the reaction Al(CH3)* + H* → Al* + CH4* on Al/Sc-terminated Al3Sc(111) by optB88-vdW//rev-vdW-DF2 (remark: this method puts whole depositions too far uphill) => surface reaction energy ΔE, each adsorbate in its own cell 0.24 eV
pristine Mo(110), reaction [C6H5N]H* + GaCl3 → [C6H5N]GaCl2* + HCl at a full inhibitor layer of aniline (bound by aniline → C6H6N* + ½ H2; 2.6 per nm²), 1.54 nm² surface unit cell by r2SCAN+rVV10 (remark: not checked against measurements) => reaction energy from the separated reactants to the separated products 0.57 eV
SiCl3N(CH3)2(ads) → N(CH3)2(ads) + SiCl3(ads) on Si-terminated t-MoSi2(112) by r2SCAN+rVV10//rev-vdW-DF2 (remark: not checked against measurements) => surface reaction energy ΔE, each adsorbate in its own cell -0.85 eV
a-SiO2 (4.1 OH/nm²), reaction AlMe2(OiPr) → AlC4H10O* + CH3* (AlMe2(OiPr) = isopropoxodimethylaluminium), 1.45 nm² surface unit cell by HSE06-D3(BJ)//r2SCAN+rVV10 (remark: not checked against measurements; one patch of a glass that a learned potential made; the slab has a lower form) => ΔE_rxn (separated reactants → adsorbed products) -2.19 eV